{"formula": "ZnTe", "sg": "F-43m", "xc": "HSE06 (partly with r2SCAN force constants) + Boltzmann transport (3- and 4-phonon scattering)", "remark": "well above measurements, though those samples conduct poorly", "κ_ph at 300 K for monoisotopic material [W m-1 K-1]": 18.7}
{"formula": "diamond cubic Si", "case": "Ni_i-N_Si complex, charge +1, Cs symmetry, local vibrational mode: the only one found about its light atoms", "xc": "PBEsol at r2SCAN's lattice", "remark": "the structure may be metastable in r2SCAN; further local modes may be missing", "vibrational wavenumber in the harmonic approximation using a cell with 64 sites and a single k point [cm-1]": 620}